DFT results

At the SCAN level, a Hg-for-Zn substitution in CsCl-type YZn (1 of 16 replaced) shows a density of states N(E) averaged over approximately E_F ± 0.4 eV of 0.763 states/eV per atom.
At the PET-OMat-S (machine-learned potential) level, the (0001) surface of Sr3AlN3 [P63/m] (10.7 Å film) shows a surface energy γ of 0.48 J/m^2.
At the WC level, a (110)-oriented surface of VNiSi [F4̄3m] (thickness t = 5.8 Å) shows a maximum local spin moment of 0.941 μB.
At the r²SCAN level, N substituting for S in PaSO [F-43m] (1 in 8) shows a unit-cell edge length a of 5.996 angstrom, a ⟨d⟩ from the doped site to its 4 NNs of 2.243 angstrom and a relative variation of the volume per atom of -1.557 %.
According to r²SCAN+D3(BJ), a neutral S vacancy in ordered InSe₀.₇₅S₀.₂₅ [P3m1] (32-atom supercell) has a mean outward displacement of first-shell atoms from the defect site of -0.220 angstrom and a displacement d_max of the most displaced host atom of 0.220 angstrom.
At the PBE+D3 level, a (001)-oriented surface of rock-salt SiC [Fm3̄m] (thickness t = 8.1 Å) shows a work function of 4.59 eV. In the lab, SiC (phase not stated) shows a work function of 3.5 eV (thermionic emission).
At the WC level, a (001)-oriented surface of α-cristobalite SiO₂ (thickness t = 5.3 Å) shows an ionisation energy of 7.77 eV. Experimentally, SiO2 (amorphous) has an ionisation energy of 9.4 eV.
According to GGA-PBE, ordered Al₀.₇₅Ga₀.₂₅P₀.₅As₀.₅ [Fmm2] has a density of 3.392 g/cm³, a ⟨d_NN⟩ of 2.417 angstrom, a unit-cell edge length a of 7.944 angstrom, a b lattice parameter of 7.946 angstrom, a length of lattice vector c of 11.24 angstrom and an average bond length from Al to its 4 closest atoms of 2.431 angstrom.